amorphous InGaZnO4 with a low mass density of 5.24 g cm⁻³, O atom (of a hydroxyl; neighbours Ga at 1.95 Å (which has 5 O), In at 2.28 Å (6 O); H at 0.964 Å; 0.96 Å from the defect) at interstitial H (charge -1; as a hydroxyl; nearest metals Ga at 2.4 Å, Zn at 2.8 Å, In at 2.9 Å, Ga at 3.0 Å and Ga at 3.2 Å) by r²SCAN (remark: such values missed their lab check; a learned potential made the glass; it may ionize in a larger cell; metals trap two of the electrons, and in HSE06 such forms are almost never as stable as charge +1; includes a lasting rearrangement of the glass) => C_Q(¹⁷O) -7.10 MHz, quadrupolar asymmetry parameter ηQ 0.80